compound, system, functional, remark, core-level N 1s binding-energy shift (relative to N bonded to C and Mo in gaseous Mo(NtBu)2(NMe2)2) [eV], initial-state part of the N 1s shift (relative to N bonded to C and Mo in gaseous Mo(NtBu)2(NMe2)2) [eV], final-state (screening) part of the N 1s shift (relative to N bonded to C and Mo in gaseous Mo(NtBu)2(NMe2)2) [eV]
"SiO2(101) (α-cristobalite, single SiOH: 4.9 nm⁻²)", "N atom (in C12H31MoN4; bonded to H, C and Mo; accepting an H bond from O) of the adsorbed product of the step O-H* + Mo(NtBu)2(NMe2)2 → O-Mo(NtBu)(NHtBu)(NMe2)2*, θ = 0.61 nm⁻²", r²SCAN ΔSCF on r²SCAN+rVV10 geometries, not checked against measurements; the product may have lower forms, 0.95, 1.01, -0.06